amorphous multicomponent oxide with In, Ga and Zn cations in a mole ratio of 3:1:1, O atom (of a hydroxyl; neighbours Zn at 2.12 Å (which has 4 O), In at 2.22 Å (6 O), In at 2.23 Å (5 O); H at 0.975 Å; 0.97 Å from the defect) at interstitial H (charge +1; as a hydroxyl; nearest metals In at 2.5 Å, Zn at 2.6 Å, In at 2.8 Å, In at 2.8 Å and Zn at 2.8 Å)
functional: r2SCAN with a full core hole
remark: such values missed their lab check; a learned potential made the glass; includes a lasting rearrangement of the glass
shift in the O K-edge absorption threshold with respect to the same atom without the defect: 2.33 eV
E$_{centroid}$(with defect) − E$_{centroid}$(without defect) for the same atom's O K-edge absorption: 1.06 eV

amorphous multicomponent oxide with In, Ga and Zn cations in a mole ratio of 5:1:6, O atom (neighbours In at 2.05 Å (which has 5 O), In at 2.15 Å (5 O), In at 2.31 Å (6 O), In at 2.54 Å (6 O); 2.59 Å from the defect) at an O vacancy (charge +2; the missing O was bonded to 3 In and 1 Zn; nearest metals In at 2.4 Å, In at 2.5 Å, Zn at 2.7 Å, In at 2.9 Å and Zn at 3.1 Å)
functional: LAK with a full core hole on r2SCAN geometries
remark: such values missed their lab check; a learned potential made the glass
shift in the O K-edge absorption threshold with respect to the same atom without the defect: -1.34 eV
E$_{centroid}$(with defect) − E$_{centroid}$(without defect) for the same atom's O K-edge absorption: -0.19 eV